Calculated properties

Within one-shot HSE06 on r²SCAN+rVV10 orbitals and geometries, a free-standing (101) film of 6 cation layers cut from tetragonal (P42/nmc) Hf0.5Zr0.5O2 (indexed on a 3.6 × 3.6 × 5.2 Å cell, Hf and Zr in alternate planes, with 2 H2O taken up on each face, doped with 2 Y for Hf and 1 O vacancy per 45 Å² cell, dopants in the outermost cation layer at the face with the higher vacuum level before doping) (remark: not checked against measurements) is found to have a dissolution energy of bixbyite Y<sub>2</sub>O<sub>3</sub> with displaced host cations forming monoclinic HfO<sub>2</sub> of -0.626 eV per Y.
Within r²SCAN on r²SCAN+rVV10 geometries, a free-standing (-111) film of 6 cation layers cut from monoclinic (P21/c) ZrO2 (2×1 cell, bare, doped with 2 Y for Zr and 1 O vacancy per 89 Å² cell, dopants in the middle layers) (remark: not checked against measurements) is found to have a dissolution energy of bixbyite Y<sub>2</sub>O<sub>3</sub> with displaced host cations forming monoclinic ZrO<sub>2</sub> of 0.725 eV per Y and an unsigned change in vacuum-level step relative to the undoped film of 0.14 eV.
a freestanding (-111)-oriented monoclinic HfO<sub>2</sub> (P21/c) thin film with a thickness of 6 cation layers (unpassivated slab, 2×1 in-plane supercell, 2 Y in place of Hf and 1 missing O per 87 Å², dopants in the second cation plane) was studied in one-shot HSE06 on r²SCAN+rVV10 orbitals and geometries (remark: not checked against measurements; includes a move of the O vacancy to the surface), where its dissolution energy of bixbyite Y<sub>2</sub>O<sub>3</sub> with displaced host cations forming monoclinic HfO<sub>2</sub> equals 0.531 eV per Y.